compound & space group & functional & wavelength (dip in reflectance) [nm] & reflectance (dip in reflectance) [%] \\
\hline
HfZrIrCu & F$\bar{4}$3m & r2SCAN & 440 & 26 \\
Sr2ZnIn2 & C2/m & r2SCAN & 480 & 50 \\
MgAu$_8$ & I4/mmm & r2SCAN & 440 & 42 \\
WIr$_2$Pt & Ama2 & r2SCAN & 670 & 56 \\
Na$_3$Hg$_2$ & P4$_2$/mnm & r2SCAN & 440 & 37 \\
La$_3$MgIn$_2$ & P4/mmm & r2SCAN & 630 & 54 \\
Ca6Ga2N & Fm-3m & r2SCAN & 450 & 37 \\
NbS$_4$I & C2/c & r2SCAN+rVV10 & 530 & 20 \\
SrAu$_2$BiSb & P2$_1$/m & r2SCAN+rVV10 & 520 & 47 \\
Ba2PdAg3Sn4 & P-4m2 & r2SCAN & 510 & 36 \\
SrMg2Au2 & I4/mmm & r2SCAN & 670 & 68 \\
V$_8$Cr$_2$Co & C2/m & r2SCAN & 450 & 55 \\
V5Ga2C3 & R-3m & r2SCAN & 580 & 48 \\
CsCl-type YTl & - & r2SCAN & 740 & 59 \\
ZrTa$_3$ & Cmmm & r2SCAN & 520 & 38 \\
Sc$_2$Pd$_2$Zn & Immm & r2SCAN & 510 & 39 \\
Ba$_2$Ag$_3$Zn$_4$Sn & P$\bar{4}$m2 & r2SCAN & 740 & 64 \\
LaZnAsN & R3m & r2SCAN & 490 & 9 \\
Ca$_5$Zn$_4$Al & P4/mmm & r2SCAN & 650 & 48 \\
BaCaInN & Cmcm & r2SCAN+rVV10 & 410 & 31 \\
La$_2$MgIr$_4$Si$_3$ & P$\bar{4}$m2 & r2SCAN & 580 & 45 \\
Sr4InO5 & I4 & r2SCAN & 730 & 9 \\
Sr$_2$Tc$_2$Ge$_2$N & C2/m & r2SCAN & 460 & 42 \\
Ta$_3$V$_2$Ru & P4/mmm & r2SCAN & 400 & 51 \\
HfCo$_4$Ni & F$\bar{4}$3m & r2SCAN & 510 & 55 \\
GaSn$_4$Te$_5$ & Immm & r2SCAN+rVV10 & 490 & 63 \\
Sr$_2$Pt$_4$ZnSi$_3$ & P$\bar{4}$m2 & r2SCAN & 520 & 51 \\
La$_5$CoGa$_2$ & Pbam & r2SCAN & 610 & 55 \\
La$_2$Rh$_4$AgSb$_3$ & P$\bar{4}$m2 & r2SCAN & 630 & 45 \\
Sr$_2$Pd$_3$PtSb$_4$ & P$\bar{4}$m2 & r2SCAN & 420 & 30 \\
La$_5$PSe$_4$ & I4/mmm & r2SCAN+rVV10 & 590 & 15 \\
Ru$_5$AuAl$_6$ & Immm & r2SCAN & 660 & 35 \\